DFT results

MACE-MPA-0 (machine-learned potential) predicts that a neutral vacancy on the iodine sublattice in ClCsITl (P4mm) (vs. pure elements, 32 atoms/cell) has a formation energy E$_f$ of 2.16 eV.
LDA gives Ag$_2$PdSn (100) (Pmmn) (thickness t = 7.0 Å) a N(E) within ~0.2 eV of E$_F$ of 0.382 states/eV per atom.
Experiment gives CdS (P63mc) a formation enthalpy of -161.9 kJ/mol (greenockite, 298.15 K). r²SCAN predicts that wurtzite cadmium sulfide (P6$_3$mc) (remark: doubtful: it includes the strain energy of another functional's geometry) has an E$_{form}$ of -0.79 eV/atom.
r²SCAN predicts that neutral interstitial carbon in CN$_3$Zr$_4$ (Pm$\bar{3}$m) (vs. pure elements, 32 atoms/cell) (remark: doubtful: it includes the strain energy of another functional's geometry) has a formation energy E$_f$ of 4.70 eV.
GGA-PBE predicts that a (100) slab of BeCdSn2P4 (beryllium cadmium tin phosphide) (I-4, No. 82) (5.7 Å thick) has a valence band maximum below the vacuum level of 4.61 eV.
GGA-PBE predicts that HfN$_2$Ti (110) (P4/mmm) (thickness t = 8.7 Å) has a N(E) within ~0.2 eV of E$_F$ of 0.439 states/eV per atom.
GGA-PBEsol gives a neutral vacancy on the hafnium sublattice in C$_3$Hf$_2$Sc (P$\bar{3}$m1) (24-atom supercell) a N(E) within ~0.4 eV of E$_F$ of 0.458 states/eV per atom.
MACE-MPA-0 (machine-learned potential) gives CsK$_3$ (P4/mmm) an average volume per atom of 83.6 A^3/atom.
r²SCAN gives Ag_{Cu} in LaYAuCuO4 (P-6m2, #187) (1 of 6 replaced) a computed widest band gap in the vicinity of the Fermi level of 2.709 eV and a computed energy gap between occupied and unoccupied states of 2.709 eV.
GGA-PBEsol predicts that the (11-20) surface of HfTa (R-3m) (6.1 Å film) has a surface energy per unit area of 2.04 J/m^2.
LDA predicts that Mo$_2$W$_3$ (010) (Fmmm) (thickness t = 6.7 Å) has an electron work function of 4.81 eV.
GGA-PBEsol predicts that the (11-20) surface of Ti2CoCuSb2 (R3m) (4.2 Å film) has a N(E) within ~0.2 eV of E$_F$ of 1.546 states/eV per atom.
GGA-PBE predicts that a neutral vacancy on the aluminum sublattice in Al$_2$NiRu (P4/mmm) (32-atom supercell) has a N(E) within ~0.4 eV of E$_F$ of 0.479 states/eV per atom.
r²SCAN gives the (100) surface of SnSi2 (I-4m2) (8.2 Å film, hydrogen-capped) an E$_{surf}$ with the bulk solid and H$_2$ molecules as reference states of 0.204 J/m^2.
GGA-PBE predicts that CoGeNiSi (010) (P2$_1$/m) (thickness t = 9.7 Å) has a mean nearest-neighbour distance of 2.267 Å, an extent of the slab's atomic coordinates along the surface normal of 8.244 Å and a min. internuclear distance of 2.203 Å.
AM05 gives AgAl$_2$Cu$_2$Ni (110) (P4mm) (thickness t = 6.4 Å) an electron work function of 4.46 eV.